First-principles data

Compound	Space group	Method	Remark	net spin moment [μB per atom]
cubic cadmium peroxide	-	HSE06	-	0.00
CaMgBr4	P2/m	r²SCAN+rVV10	-	0.00
orthorhombic YRu2B2	Fddd	r²SCAN	-	0.00
Cs2TiMoN4	F-43m	LDA	-	0.00
rhombohedral Na3Ag3As2	R-3m	GGA-PBE	-	0.00
monoclinic HgCl·H2O	C2	r²SCAN+D4	-	0.00
tetragonal Lu5Zn2N5	I4/mmm	r²SCAN+rVV10	-	0.00
SrHSeBr	C2/m	optB86b-vdW	-	0.00
hexagonal BaAgSb	P6_3/mmc	r²SCAN+rVV10	-	0.00
As2P2S4	C2/c	r²SCAN	-	0.00
rhombohedral AgMnIO6	R3	r²SCAN+U	the magnetic order is undecided	0.33
monoclinic Cu2Ga3Se4Br3	Pm	r²SCAN+D4	-	0.00
SrCaZr2O6	R3	GGA-PBEsol	-	0.00
MgNi2As	Fm-3m	r²SCAN	-	0.00
AlAsO4	P2/c	r²SCAN	-	0.00
SrHg2Tl	P4/mmm	r²SCAN	-	0.00
orthorhombic titanium(III) oxide	Immm	r²SCAN+rVV10	-	0.00
RbTlBi2S4	C2	r²SCAN	-	0.00
rhombohedral CaInCl3	R-3	r²SCAN+rVV10	-	0.00
tetragonal Pd2ZnH2	I4/mmm	r²SCAN	-	0.00
PtCu3	Pm-3m	r²SCAN	-	0.00
monoclinic LiAcSb2Se	Cm	r²SCAN+rVV10	-	0.00
orthorhombic InSnCl3	Cmcm	r²SCAN+rVV10	-	0.00
tetragonal cesium hexachloropalladate(IV)	I4/mmm	r²SCAN+rVV10	-	0.00
trigonal CsAu3S2	P-3m1	r²SCAN	-	0.00
cubic CdIn3Sb4	P-43m	GGA-PBEsol	-	0.00
RaHBr	P4/nmm	r²SCAN	-	0.00
monoclinic yttrium oxytungstate	P2/c	HSE06	-	0.00
rhombohedral NaLi(NO3)2	R-3	r²SCAN	-	0.00
Na2Si3O7	Cmc21	r²SCAN+rVV10	-	0.00
hexagonal BaMo3S3	P6_3/m	r²SCAN	-	0.00
cubic YPb3	Pm-3m	r²SCAN	-	0.00